Crystal, Symmetry, System, Method, Remark, E_surf [J m⁻²]
ZnGaAl, R-3m, "(0001) surface, 20.6 Å film", PET-OMAD-S (machine-learned potential), -, 0.63
In2BiTe3(10-10) surface, "P-3m1, #164", d_slab = 3.8 Å, PBEsol, -, 0.43
cubic Sc3In(111) surface, -, d_slab = 10.3 Å, LDA, doubtful: it includes the strain energy of another functional's geometry, 1.38
tetragonal silicon disulfide(110) surface, -, d_slab = 6.0 Å, PBE, -, 0.56